Computed values

1. isolated Zn adatom at the B-type step (triangular microfacet) on Al(111): transition-state theory on r²SCAN+rVV10 (remark: this method missed its lab check on barriers) hop frequency per pathway along the bottom of the step at 25 °C 6.4e+06 s⁻¹, hop frequency per pathway along the bottom of the step at 100 °C 8.6e+07 s⁻¹, hop frequency per pathway along the bottom of the step at 250 °C 1.7e+09 s⁻¹, hop frequency per pathway along the bottom of the step at 400 °C 8.6e+09 s⁻¹